First-principles data

GaP in P6_3mc, No. 186, IDB* inversion domain boundary on (11-20); LDA on r2SCAN geometries (remark: not checked against measurements); fault energy: 306 mJ/m²
the reaction MoO2I2* + B* → MoO2I* + BI* on Mo(110); RPBE//rev-vdW-DF2 (remark: this method puts whole depositions too far uphill; a bond is so stretched that an adsorbate may be little more than its pieces); reaction energy (each species adsorbed separately): 0.47 eV
clean GaAs(001)-c(4×4)β surface, reaction H2S(g) → SH* + H* (dissociative adsorption) at the two atoms of one dimer (bare As and bare As), dimer located midway along its block, lateral cell area 1.28 nm²; RPBE//r2SCAN+rVV10 (remark: not checked against measurements); adsorption energy before reaction (negative if bound): 0.09 eV; reaction energy (from the separated reactants to the product): 1.23 eV
Li2Pd3B in P4_332, No. 212, r2SCAN-relaxed structure; r2SCAN+SOC; ballistic conductance per area (across the (001) plane): 0.321 ×10¹⁵ S/m²; ballistic conductance per area (across the (110) plane): 0.319 ×10¹⁵ S/m²; ballistic conductance per area (across the (111) plane): 0.321 ×10¹⁵ S/m²